We ran r2SCAN+rVV10 on one Ne atom in porous organosilicate glass (SiCOH) with two methyl groups to three Si (modelled as Si27C18O45H54) (at one cell's lowest site, centred 2.69 Å from the nearest atom of the undisturbed glass, closest contact Ne to H 2.75 Å, at rest) (remark: the glass is a bond-switching model) and found that its harmonic wavenumber of the guest with the glass held still (highest mode) is 60 cm-1, its harmonic wavenumber of the guest with the glass held still (2nd highest mode) is 30 cm-1 and its harmonic wavenumber of the guest with the glass held still (3rd highest mode) is 30 cm-1. When one CO2 molecule in reduced-density amorphous SiO$_{2}$ (TS geometry at one supercell's bottleneck, centred 3.01 Å from the nearest atom of the empty host, with a closest C–O contact of 3.00 Å) is calculated with r2SCAN+rVV10 (remark: the glass is a bond-switching model; what the saddle joins is unconfirmed; a lower path may be missing; the top is approximate, as no saddle converged), the harmonic wavenumber of the guest with the glass held still (highest mode) is 2410 cm-1, the harmonic wavenumber of the guest with the glass held still (2nd highest mode) is 1350 cm-1, the harmonic wavenumber of the guest with the glass held still (3rd highest mode) is 650 cm-1, the harmonic wavenumber of the guest with the glass held still (4th highest mode) is 640 cm-1, the harmonic wavenumber of the guest with the glass held still (5th highest mode) is 80 cm-1 and the harmonic wavenumber of the guest with the glass held still (6th highest mode) is 70 cm-1. We ran r2SCAN+rVV10 on one HF molecule in amorphous SiOCN network in which 11% of the atoms are hydrogen (simulation cell Si$_{40}$O$_{40}$N$_{18}$C$_{10}$H$_{14}$) (energetically preferred site in one glass model, centered 2.18 Å from the nearest atom of the unperturbed network, closest approach H–O at 1.50 Å, guest at rest) (remark: the glass is a bond-switching model; for the intact gas, which may also react with the glass) and found that its harmonic wavenumber of the guest with the glass held still (highest mode) is 2980 cm-1, its harmonic wavenumber of the guest with the glass held still (2nd highest mode) is 940 cm-1, its harmonic wavenumber of the guest with the glass held still (3rd highest mode) is 900 cm-1, its harmonic wavenumber of the guest with the glass held still (4th highest mode) is 250 cm-1, its harmonic wavenumber of the guest with the glass held still (5th highest mode) is 120 cm-1 and its harmonic wavenumber of the guest with the glass held still (6th highest mode) is 60 cm-1. We ran r2SCAN+rVV10 on one N2 molecule in hydrogenated amorphous silicon carbonitride (SiCN:H) with 21% H (modelled as Si46N32C26H28) (at one cell's bottleneck, centred 1.21 Å from the nearest atom of the undisturbed glass, closest contact N to H 1.93 Å, at the transition state) (remark: the glass is a bond-switching model; for the intact gas, which may also react with the glass; the gas only turns or shifts at the saddle; the gas is partly an ion, which semilocal DFT favours) and found that its harmonic wavenumber of the guest with the glass held still (highest mode) is 2270 cm-1, its harmonic wavenumber of the guest with the glass held still (2nd highest mode) is 430 cm-1, its harmonic wavenumber of the guest with the glass held still (3rd highest mode) is 400 cm-1, its harmonic wavenumber of the guest with the glass held still (4th highest mode) is 330 cm-1 and its harmonic wavenumber of the guest with the glass held still (5th highest mode) is 290 cm-1. We ran r2SCAN+rVV10 on one triplet O2 molecule in amorphous SiBCN network in which 8% of the atoms are hydrogen (simulation cell Si$_{28}$B$_{24}$N$_{54}$C$_{8}$H$_{10}$) (transition state of the bottleneck hop in one glass model, through a ring of 7 Si, 4 B and 11 N, centred 1.86 Å from the closest atom of the undistorted host, tightest contact 2.14 Å from guest O to host H) (remark: the glass is a bond-switching model; the search can miss sites where the gas takes an electron or reacts; for the intact gas, which may also react with the glass) and found that its harmonic wavenumber of the guest with the glass held still (highest mode) is 1570 cm-1, its harmonic wavenumber of the guest with the glass held still (2nd highest mode) is 280 cm-1, its harmonic wavenumber of the guest with the glass held still (3rd highest mode) is 260 cm-1, its harmonic wavenumber of the guest with the glass held still (4th highest mode) is 170 cm-1 and its harmonic wavenumber of the guest with the glass held still (5th highest mode) is 130 cm-1. We ran r2SCAN+rVV10 on one Kr atom in a-C:H (36 at.% H, C$_{96}$H$_{54}$) (bottleneck in one glass model, ring made of 17 carbon atoms, centred 1.51 Å from the nearest unperturbed host atom, closest guest–host contact Kr–H at 2.21 Å, transition-state structure) (remark: the glass is a bond-switching model) and found that its harmonic wavenumber of the guest with the glass held still (highest mode) is 210 cm-1 and its harmonic wavenumber of the guest with the glass held still (2nd highest mode) is 170 cm-1. We ran r2SCAN+rVV10 on one Ar atom in vitreous HfO$_{2}$ (guest at the saddle point in one glass model's migration bottleneck, inside a ring with 5 Hf and 5 O members, centred 1.43 Å from the nearest atom before gas insertion, tightest contact Ar to O 2.46 Å) (remark: a learned potential made the glass; bonds of the glass change) and found that its harmonic wavenumber of the guest with the glass held still (highest mode) is 350 cm-1 and its harmonic wavenumber of the guest with the glass held still (2nd highest mode) is 220 cm-1. We ran r2SCAN+rVV10 on one triplet O2 molecule in organosilicate glass (SiCOH) with one methyl group to each Si (modelled as Si22C22O33H66) (at one cell's bottleneck, centred 1.5 Å from the nearest atom of the undisturbed glass, closest contact O to H 2.47 Å, at the transition state) (remark: the glass is a bond-switching model; the search can miss sites where the gas takes an electron or reacts; the gas only turns or shifts at the saddle; the top is approximate, as no saddle converged) and found that its harmonic wavenumber of the guest with the glass held still (highest mode) is 1630 cm-1, its harmonic wavenumber of the guest with the glass held still (2nd highest mode) is 140 cm-1, its harmonic wavenumber of the guest with the glass held still (3rd highest mode) is 110 cm-1, its harmonic wavenumber of the guest with the glass held still (4th highest mode) is 110 cm-1 and its harmonic wavenumber of the guest with the glass held still (5th highest mode) is 90 cm-1. When one CH4 molecule in vitreous Si$_{4}$O$_{5}$N$_{2}$ (energetically preferred site in one glass model, centered 2.53 Å from the nearest atom of the unperturbed network, closest approach H–O at 2.20 Å, guest at rest) is calculated with r2SCAN+rVV10 (remark: a learned potential made the glass), the harmonic wavenumber of the guest with the glass held still (highest mode) is 3280 cm-1, the harmonic wavenumber of the guest with the glass held still (2nd highest mode) is 3150 cm-1, the harmonic wavenumber of the guest with the glass held still (3rd highest mode) is 3120 cm-1, the harmonic wavenumber of the guest with the glass held still (4th highest mode) is 3020 cm-1, the harmonic wavenumber of the guest with the glass held still (5th highest mode) is 1560 cm-1 and the harmonic wavenumber of the guest with the glass held still (6th highest mode) is 1550 cm-1. We ran r2SCAN+rVV10 on one CO2 molecule in hydrogenated a-Si containing 10 atomic percent hydrogen (represented by H$_{12}$Si$_{108}$) (energetically preferred site in one glass model, centered 2.16 Å from the nearest atom of the unperturbed network, closest approach C–H at 2.29 Å, guest at rest) (remark: a learned potential made the glass; for the intact gas, which may also react with the glass) and found that its harmonic wavenumber of the guest with the glass held still (7th highest mode) is 120 cm-1, its harmonic wavenumber of the guest with the glass held still (8th highest mode) is 80 cm-1 and its harmonic wavenumber of the guest with the glass held still (9th highest mode) is 60 cm-1. When one H2O molecule in CH$_{2}$-bridged OSG (SiCOH) with CH$_{2}$ at 25% of the bridging sites (modeled as Si$_{32}$C$_{16}$O$_{48}$H$_{32}$) (guest at the saddle point in one glass model's migration bottleneck, inside a ring with 7 Si and 7 O members, centred 2.32 Å from the nearest atom before gas insertion, tightest contact H to O 1.78 Å) is calculated with r2SCAN+rVV10 (remark: the glass is a bond-switching model), the harmonic wavenumber of the guest with the glass held still (7th highest mode) is 280 cm-1 and the harmonic wavenumber of the guest with the glass held still (8th highest mode) is 240 cm-1. When one HF molecule in hydrogenated amorphous silicon carbonitride (SiCN:H) with 39% H (modelled as Si36N22C28H54) (at one cell's lowest site, centred 2.23 Å from the nearest atom of the undisturbed glass, closest contact H to N 1.54 Å, at rest) is calculated with r2SCAN+rVV10 (remark: the glass is a bond-switching model; for the intact gas, which may also react with the glass), the harmonic wavenumber of the guest with the glass held still (highest mode) is 2410 cm-1, the harmonic wavenumber of the guest with the glass held still (2nd highest mode) is 1070 cm-1, the harmonic wavenumber of the guest with the glass held still (3rd highest mode) is 1030 cm-1, the harmonic wavenumber of the guest with the glass held still (4th highest mode) is 240 cm-1, the harmonic wavenumber of the guest with the glass held still (5th highest mode) is 100 cm-1 and the harmonic wavenumber of the guest with the glass held still (6th highest mode) is 90 cm-1. We ran r2SCAN+rVV10 on one H2 molecule in amorphous GeS2 (at one cell's bottleneck, centred 2.71 Å from the nearest atom of the undisturbed glass, closest contact H to S 2.71 Å, at the transition state) (remark: a learned potential made the glass) and found that its harmonic wavenumber of the guest with the glass held still (highest mode) is 4340 cm-1, its harmonic wavenumber of the guest with the glass held still (2nd highest mode) is 470 cm-1, its harmonic wavenumber of the guest with the glass held still (3rd highest mode) is 360 cm-1, its harmonic wavenumber of the guest with the glass held still (4th highest mode) is 340 cm-1 and its harmonic wavenumber of the guest with the glass held still (5th highest mode) is 310 cm-1. When one CO2 molecule in organosilicate glass (SiCOH) with one methyl group to three Si (modelled as Si30C10O55H30) (at one cell's lowest site, centred 3.04 Å from the nearest atom of the undisturbed glass, closest contact O to H 2.82 Å, at rest) is calculated with r2SCAN+rVV10 (remark: the glass is a bond-switching model), the harmonic wavenumber of the guest with the glass held still (7th highest mode) is 50 cm-1 and the harmonic wavenumber of the guest with the glass held still (8th highest mode) is 40 cm-1. We ran r2SCAN+rVV10 on one H2 molecule in vitreous Al$_{3}$O$_{3}$N (energetically preferred site in one glass model, centered 2.21 Å from the nearest atom of the unperturbed network, closest approach H–O at 2.04 Å, guest at rest) (remark: a learned potential made the glass; for the intact gas, which may also react with the glass) and found that its harmonic wavenumber of the guest with the glass held still (highest mode) is 4300 cm-1, its harmonic wavenumber of the guest with the glass held still (2nd highest mode) is 830 cm-1, its harmonic wavenumber of the guest with the glass held still (3rd highest mode) is 720 cm-1, its harmonic wavenumber of the guest with the glass held still (4th highest mode) is 670 cm-1, its harmonic wavenumber of the guest with the glass held still (5th highest mode) is 610 cm-1 and its harmonic wavenumber of the guest with the glass held still (6th highest mode) is 510 cm-1. When one H2 molecule in vitreous TiO$_{2}$ (guest at the saddle point in one glass model's migration bottleneck, inside a ring with 5 Ti and 5 O members, centred 1.67 Å from the nearest atom before gas insertion, tightest contact H to O 2.03 Å) is calculated with r2SCAN+rVV10 (remark: a learned potential made the glass; for the intact gas, which may also react with the glass), the harmonic wavenumber of the guest with the glass held still (highest mode) is 4430 cm-1, the harmonic wavenumber of the guest with the glass held still (2nd highest mode) is 990 cm-1, the harmonic wavenumber of the guest with the glass held still (3rd highest mode) is 690 cm-1, the harmonic wavenumber of the guest with the glass held still (4th highest mode) is 610 cm-1 and the harmonic wavenumber of the guest with the glass held still (5th highest mode) is 540 cm-1.